Relaxed structures from a DFT study of Ir(acac)3 adsorbed on Ir(211) precovered with 2.2 B per nm²

They can include metastable forms and reference structures, such as a clean host or a free molecule. Learned potentials proposed many of the starting structures, and made any amorphous part.

A slab (B4C15H21Ir121O6), relaxed in rev-vdW-DF2 with the first 60 atoms held:
167
Lattice="13.643 0 0 -2.7286 13.3674 0 0 0 30" pbc="T T F"
Ir 6.822 0 6
Ir -0.273 1.337 6
Ir 6.276 2.674 6
Ir -0.819 4.01 6
Ir 5.73 5.347 6
Ir -1.364 6.684 6
Ir 5.184 8.02 6
Ir -1.91 9.357 6
Ir 4.639 10.694 6
Ir -2.456 12.031 6
Ir 2.183 0.446 6.788
Ir 8.732 1.782 6.788
Ir 1.637 3.119 6.788
Ir 8.186 4.456 6.788
Ir 1.091 5.792 6.788
Ir 7.64 7.129 6.788
Ir 0.546 8.466 6.788
Ir 7.094 9.803 6.788
Ir 0 11.139 6.788
Ir 6.549 12.476 6.788
Ir 11.187 0.891 7.575
Ir 4.093 2.228 7.575
Ir 10.642 3.565 7.575
Ir 3.547 4.901 7.575
Ir 10.096 6.238 7.575
Ir 3.002 7.575 7.575
Ir 9.55 8.912 7.575
Ir 2.456 10.248 7.575
Ir 9.004 11.585 7.575
Ir 1.91 12.922 7.575
Ir 0 0 8.363
Ir 6.549 1.337 8.363
Ir -0.546 2.674 8.363
Ir 6.003 4.01 8.363
Ir -1.091 5.347 8.363
Ir 5.457 6.684 8.363
Ir -1.637 8.02 8.363
Ir 4.912 9.357 8.363
Ir -2.183 10.694 8.363
Ir 4.366 12.031 8.363
Ir 9.004 0.446 9.151
Ir 1.91 1.782 9.151
Ir 8.459 3.119 9.151
Ir 1.364 4.456 9.151
Ir 7.913 5.792 9.151
Ir 0.819 7.129 9.151
Ir 7.367 8.466 9.151
Ir 0.273 9.803 9.151
Ir 6.822 11.139 9.151
Ir -0.273 12.476 9.151
Ir 4.366 0.891 9.938
Ir 10.914 2.228 9.938
Ir 3.82 3.565 9.938
Ir 10.369 4.901 9.938
Ir 3.274 6.238 9.938
Ir 9.823 7.575 9.938
Ir 2.729 8.912 9.938
Ir 9.277 10.248 9.938
Ir 2.183 11.585 9.938
Ir 8.732 12.922 9.938
Ir 13.345 1.335 10.706
Ir 6.244 2.669 10.7
Ir 12.795 4.008 10.705
Ir 5.699 5.343 10.709
Ir 12.25 6.677 10.702
Ir 5.157 8.017 10.705
Ir 11.708 9.356 10.705
Ir 4.601 10.685 10.697
Ir 11.158 12.026 10.7
Ir 4.064 13.36 10.699
Ir 2.148 0.443 11.471
Ir 8.689 1.77 11.473
Ir 1.599 3.115 11.46
Ir 8.151 4.45 11.45
Ir 1.056 5.787 11.455
Ir 7.593 7.123 11.476
Ir 0.504 8.459 11.467
Ir 7.056 9.791 11.469
Ir -0.031 11.142 11.472
Ir 6.512 12.471 11.472
Ir 11.169 0.89 12.236
Ir 2.988 7.564 12.237
Ir 9.525 8.905 12.236
Ir 4.082 2.244 12.29
Ir 10.641 3.564 12.258
Ir 3.55 4.878 12.285
Ir 10.098 6.238 12.259
Ir 2.438 10.265 12.283
Ir 9.008 11.586 12.262
Ir 1.896 12.931 12.31
Ir 6.601 1.388 13.14
Ir 5.994 4.002 13.092
Ir 12.537 5.348 13.13
Ir 4.434 11.979 13.139
Ir -0.529 2.711 13.174
Ir 5.509 6.651 13.186
Ir -1.602 7.987 13.165
Ir 4.945 9.378 13.168
Ir -2.154 10.747 13.176
Ir -2.68 13.351 13.187
Ir 9.039 0.452 13.817
Ir 1.893 1.802 13.784
Ir 8.449 3.14 13.786
Ir 1.311 4.478 13.764
Ir 7.908 5.762 13.78
Ir 0.806 7.114 13.799
Ir 7.395 8.467 13.824
Ir 0.252 9.787 13.764
Ir 6.813 11.13 13.787
Ir -0.271 12.494 13.805
B 3.273 13.168 14.338
B 12.636 1.197 14.538
Ir 10.282 4.885 14.509
Ir 3.177 6.23 14.536
B 4.488 7.867 14.547
Ir 2.642 8.881 14.533
B 10.984 9.195 14.499
Ir 4.283 0.944 14.621
Ir 10.828 2.255 14.56
Ir 3.738 3.585 14.612
Ir 9.751 7.507 14.559
Ir 9.197 10.277 14.564
Ir 8.671 12.865 14.56
Ir 2.094 11.497 14.702
H 6.853 3.244 16.09
C 4.74 3.081 16.444
O 4.779 1.678 16.517
H 6.054 4.79 16.478
H -0.281 9.621 16.463
H 0.421 3.427 16.557
H -1.515 10.929 16.565
C 6.076 3.716 16.71
C 3.498 3.733 16.791
H 2.016 10.085 16.947
C 1.873 11.173 16.911
H 5.034 11.941 16.918
H 3.554 4.811 16.994
H 4.351 10.298 16.968
C -0.589 10.53 17
C 0.482 11.575 17.021
H 1.157 4.899 17.21
O 0.079 12.764 17.239
C 2.342 3.108 17.409
C 1.029 3.823 17.392
C 4.354 11.273 17.471
C 2.984 11.881 17.517
H 6.336 3.565 17.77
O 2.356 1.99 18.016
Ir 3.969 0.774 18.146
H -0.796 10.263 18.053
O 2.892 12.982 18.152
H 0.478 3.637 18.323
H 4.746 11.18 18.496
O 4.999 2.152 19.184
O 0.482 13.221 19.766
C 4.976 2.202 20.471
H 6.858 3.19 20.718
H 5.465 4.279 20.65
C 3.452 0.259 20.962
C 5.814 3.313 21.044
C 4.264 1.346 21.323
H -1.042 12.797 21.84
H 0.391 11.768 21.969
C 0.041 12.809 22.026
H 5.777 3.334 22.138
H 4.357 1.544 22.389
H 0.234 13.199 23.031

A slab (B4C15H21Ir121O6), relaxed in rev-vdW-DF2 with the first 60 atoms held:
167
Lattice="13.643 0 0 -2.7286 13.3674 0 0 0 30" pbc="T T F"
Ir 6.822 0 6
Ir -0.273 1.337 6
Ir 6.276 2.674 6
Ir -0.819 4.01 6
Ir 5.73 5.347 6
Ir -1.364 6.684 6
Ir 5.184 8.02 6
Ir -1.91 9.357 6
Ir 4.639 10.694 6
Ir -2.456 12.031 6
Ir 2.183 0.446 6.788
Ir 8.732 1.782 6.788
Ir 1.637 3.119 6.788
Ir 8.186 4.456 6.788
Ir 1.091 5.792 6.788
Ir 7.64 7.129 6.788
Ir 0.546 8.466 6.788
Ir 7.094 9.803 6.788
Ir 0 11.139 6.788
Ir 6.549 12.476 6.788
Ir 11.187 0.891 7.575
Ir 4.093 2.228 7.575
Ir 10.642 3.565 7.575
Ir 3.547 4.901 7.575
Ir 10.096 6.238 7.575
Ir 3.002 7.575 7.575
Ir 9.55 8.912 7.575
Ir 2.456 10.248 7.575
Ir 9.004 11.585 7.575
Ir 1.91 12.922 7.575
Ir 0 0 8.363
Ir 6.549 1.337 8.363
Ir -0.546 2.674 8.363
Ir 6.003 4.01 8.363
Ir -1.091 5.347 8.363
Ir 5.457 6.684 8.363
Ir -1.637 8.02 8.363
Ir 4.912 9.357 8.363
Ir -2.183 10.694 8.363
Ir 4.366 12.031 8.363
Ir 9.004 0.446 9.151
Ir 1.91 1.782 9.151
Ir 8.459 3.119 9.151
Ir 1.364 4.456 9.151
Ir 7.913 5.792 9.151
Ir 0.819 7.129 9.151
Ir 7.367 8.466 9.151
Ir 0.273 9.803 9.151
Ir 6.822 11.139 9.151
Ir -0.273 12.476 9.151
Ir 4.366 0.891 9.938
Ir 10.914 2.228 9.938
Ir 3.82 3.565 9.938
Ir 10.369 4.901 9.938
Ir 3.274 6.238 9.938
Ir 9.823 7.575 9.938
Ir 2.729 8.912 9.938
Ir 9.277 10.248 9.938
Ir 2.183 11.585 9.938
Ir 8.732 12.922 9.938
Ir 13.34 1.335 10.703
Ir 6.245 2.671 10.706
Ir 12.795 4.009 10.709
Ir 5.705 5.338 10.704
Ir 12.25 6.677 10.703
Ir 5.162 8.018 10.703
Ir 11.702 9.35 10.701
Ir 4.608 10.686 10.703
Ir 11.15 12.027 10.696
Ir 4.066 13.363 10.7
Ir 8.158 4.446 11.442
Ir 2.138 0.44 11.472
Ir 8.691 1.77 11.463
Ir 1.596 3.111 11.459
Ir 1.061 5.788 11.466
Ir 7.606 7.125 11.476
Ir 0.503 8.457 11.473
Ir 7.066 9.793 11.469
Ir -0.04 11.131 11.471
Ir 6.506 12.471 11.471
Ir 11.165 0.895 12.237
Ir 2.989 7.57 12.234
Ir 1.904 12.924 12.235
Ir 4.083 2.228 12.261
Ir 10.636 3.595 12.286
Ir 3.549 4.905 12.258
Ir 10.101 6.217 12.293
Ir 9.524 8.897 12.313
Ir 2.444 10.245 12.26
Ir 9.008 11.567 12.284
Ir 5.987 4.003 13.132
Ir -1.08 5.345 13.119
Ir -1.577 7.957 13.149
Ir -2.143 10.768 13.127
Ir 6.574 1.369 13.166
Ir -0.523 2.711 13.16
Ir 5.491 6.664 13.176
Ir 4.939 9.389 13.184
Ir 4.406 12.011 13.174
Ir -2.675 13.351 13.175
Ir 7.862 5.75 13.739
Ir 9.011 0.458 13.815
Ir 1.914 1.808 13.801
Ir 8.429 3.118 13.766
Ir 1.353 4.452 13.785
Ir 0.838 7.127 13.811
Ir 7.36 8.47 13.818
Ir 0.26 9.792 13.788
Ir 6.804 11.135 13.775
Ir -0.237 12.483 13.81
B 10.886 9.186 14.31
B 12.665 1.204 14.536
Ir 10.825 2.218 14.537
Ir 3.734 3.558 14.508
B 4.46 7.868 14.546
Ir 8.643 12.914 14.536
B 3.367 13.223 14.535
Ir 4.29 0.918 14.558
Ir 10.288 4.871 14.629
Ir 3.207 6.183 14.557
Ir 9.731 7.5 14.609
Ir 2.648 8.931 14.557
Ir 2.12 11.532 14.557
Ir 9.179 10.309 14.707
H 0.095 5.159 16.276
H 7.292 5.192 16.317
H -2.257 12.325 16.306
C 9.429 5.418 16.524
H -0.919 11.131 16.467
O 9.378 6.828 16.56
H 8.152 3.693 16.75
C 10.705 4.796 16.777
C 8.122 4.78 16.915
C 9.37 10.648 16.918
C -1.871 11.48 16.892
H 9.148 11.724 16.941
H -0.556 3.688 17.011
H 10.689 3.726 17.023
C 10.792 10.355 16.984
H 6.298 9.661 17.056
H 6.84 11.355 17.124
C -0.431 4.767 17.171
O 11.289 9.201 17.206
C 11.898 5.46 17.287
C 8.349 9.879 17.6
C 6.933 10.374 17.606
O 11.903 6.586 17.881
H -1.671 11.823 17.924
H 0.2 4.978 18.044
H 7.922 4.994 17.976
Ir 10.262 7.744 18.148
O 8.557 8.813 18.267
H 6.564 10.414 18.642
O 9.378 6.306 19.241
O 11.082 8.681 19.729
C 9.494 6.241 20.522
H 9.114 4.14 20.686
H 7.686 5.161 20.902
C 10.942 8.256 20.934
C 8.758 5.08 21.133
C 10.215 7.124 21.337
H -0.921 9.14 21.724
H 11.269 10.132 21.91
C 11.649 9.101 21.959
H 8.889 5.035 22.22
H 10.204 6.912 22.404
H 11.514 8.714 22.975
